Computed values

Crystal & System & Functional & Remark & Result \\
\hline
gas-phase dissociative electron attachment e⁻ + HfH(vinyl)3 → Hf(vinyl)3 + H⁻ & - & B2GP-PLYP-D3(BJ)//ωB97X-D3(BJ) & not checked against measurements & Eth (thermochemical, 0 K) 2.79 eV \\
silanol-terminated SiO2 (α-cristobalite, (101) face) with 4.9 single ≡Si–OH sites per nm² & C atom (in C3H9OSi; bonded to 3 H and O) of the adsorbed product of the step O-SiMe3* + H2O2 → O-SiMe2(OMe)* + H2O (earlier: SiMe3(NMe2) binds at O-H and loses NMe2 as HNMe2), adsorbed at a surface density of 0.61 × 10¹⁴ per cm² & r2SCAN ΔSCF on r2SCAN+rVV10 geometries & not checked against measurements; the product may have lower forms & shift in carbon 1s binding energy from its value for C bonded to 3 H and one Si in N,N-dimethyltrimethylsilylamine vapour 2.52 eV; initial-state component of the C 1s chemical shift with respect to C with one Si and 3 H neighbours in N,N-dimethyltrimethylsilylamine vapour 2.66 eV; final-state (relaxation) part of the C 1s binding-energy shift vs C bound to 3 H and one Si in gaseous (dimethylamino)trimethylsilane -0.14 eV \\
the gas-phase dissociation Ir(PF3)4⁻ → Ir(PF3)3⁻ + PF3 & - & ωB97M-V//ωB97X-D3(BJ) & not checked against measurements & 0 K dissociation energy 2.50 eV \\
gas-phase ion-pair formation e⁻ + InH(OtBu) → In(OtBu)⁺ + H⁻ + e⁻ & - & ωB97M-V//ωB97X-D3(BJ) & not checked against measurements & Eth (thermochemical, 0 K) 8.30 eV \\
amorphous Si3N4 with 4.3 NH2 and 4.3 NH per nm², carrying the product of Ru(tmm)(CO)3 → Ru(tmm)(CO)2* + CO & reaction Ru(tmm)(CO)2* + H2 → RuH(CO)2(tmm·H)* (and then RuC6H8O2 leaves to the gas), 1.16 nm² surface unit cell, gas-phase pressure of 10 Pa & transition-state theory on r2SCAN+rVV10 & not checked against measurements; its edge-sharing tetrahedra may be unusually reactive; one patch of a glass that a learned potential made; the slab has a lower form & log10 of the attempt frequency for reaction from the adsorbed state in s⁻¹ at 250 °C 12.0; common logarithm of the forward reaction rate coefficient (per second, from the adsorbed state) at 250 °C 2.4 \\
W(110) (clean surface) & reaction MoOCl4 → MoOCl3* + Cl* at a full inhibitor layer of trimethoxy(propyl)silane (bound by Si(nPr)(OMe)3 → SiC5H13O2* + CH2O* + ½ H2; 2.0 per nm²), 1.48 nm² surface unit cell, gas-phase pressure of 10 Pa & transition-state theory on rev-vdW-DF2//r2SCAN+rVV10 & not checked against measurements; a product has no bond to the surface, and might desorb; each molecule is taken to wait as the bound ion; the inhibitors move aside, over an unknown barrier; with estimated vibrations & decadic logarithm of the reverse reaction rate constant, k in s⁻¹, at 400 °C 9.3 \\
unsupported (111) nanosheet comprising 5 cationic layers of m-Hf0.5Zr0.5O2 (P21/c) & Hf/Zr/Hf/Zr plane sequence, 4 O replaced per side per 49 Å² cell, with 2 F for every O removed & r2SCAN+rVV10 & not checked against measurements & surface energy (mean of both faces, relative to the crystal and free HF and H2O at 0 K) -0.8 J/m2; relative energy (references: monoclinic P21/c bulk, free HF and free H2O, 0 K) -238.8 meV per cation; formation energy of the F-substituted slab from the clean slab and HF with loss of H2O, per O replaced by 2 F (negative if favourable) -1.853 eV; abs. face-to-face vacuum-level offset 0.20 eV; ionisation potential shift relative to the clean slab (measured from the bulk valence band maximum, averaged over the two faces) 2.49 eV \\
Langmuir–Hinshelwood step cyclo[CCCH2CH2CCHCH2CH](a) + O(a) → cyclo[CCCH2CHCCHCH2CH](a) + OH(a) over Ir(111) & - & RPBE//rev-vdW-DF2 & the barrier may be too low, as DFT didn't follow the whole path & E_act vs. separately adsorbed reactants 1.59 eV \\